Q: What does r2SCAN give for BaIr2Ge2 (space group P2_1/c, No. 14)?
A: The DOS at the Fermi level (SOC included) is 0.34 per eV per atom.

Task: estimate the r2SCAN result for HfIr (space group P21/m).
Answer: DOS at the Fermi level (SOC included) 0.42 per eV per atom and cohesive energy including spin-orbit coupling 7.21 eV atom⁻¹